{"compound": "orthorhombic Al3 Cu3 Ti2", "space_group": "Pmmm", "system": "neutral Ti_Al center (site 1 of 3), 32-atom cell, from the pure elements", "method": "r2SCAN+D3(BJ)-ATM", "formation energy [eV]": 0.94}
{"compound": "CuPbAsS3", "space_group": "Pmn21", "system": "neutral As-on-S antisite (site 4 of 4), 24-atom cell, from the pure elements", "method": "HSE", "remark": "doubtful: it includes the strain energy of another functional's geometry", "formation energy [eV]": 1.62}
{"compound": "triclinic S1 Sb2 Te2", "space_group": "P-1", "system": "neutral V_Te center (site 1 of 3), 30-atom cell, from the pure elements", "method": "rev-vdW-DF2", "formation energy [eV]": 1.27}
{"compound": "hexagonal Cs1 I3 V1", "space_group": "P63/mmc", "system": "neutral v_V center, 30-atom cell, from the pure elements", "method": "r2SCAN+D3(BJ)", "remark": "not the ground state", "formation energy [eV]": 1.54}
{"compound": "triclinic ordered Cd0.5Zn0.5Te", "space_group": "P1", "system": "neutral V_Cd center (site 4 of 4), 32-atom cell, from the pure elements", "method": "GGA-PBEsol", "formation energy [eV]": 2.33}
{"compound": "orthorhombic ordered Mg0.5Hg0.5Se", "space_group": "Pmn21", "system": "neutral V_Mg center, 32-atom cell, from the pure elements", "method": "GGA-PBEsol", "formation energy [eV]": 4.48}
{"compound": "monoclinic ordered HfSe1.5Te0.5", "space_group": "P2/m", "system": "neutral Te_Se center (site 3 of 3), 24-atom cell, from the pure elements", "method": "rVV10", "formation energy [eV]": 0.85}
{"compound": "tetragonal B2 P1 V5", "space_group": "I4/mcm", "system": "neutral P_V center (14-fold site), 32-atom cell, from the pure elements", "method": "HSE", "remark": "doubtful: it includes the strain energy of another functional's geometry", "formation energy [eV]": 3.52}